DFT results

## ordered Al0.75In0.25P (P-43m, cubic)
LDA results
remark: doubtful: it includes the strain energy of another functional's geometry
InP–AlP mixing energy (F-43m endmembers as reference): 7.738 meV/atom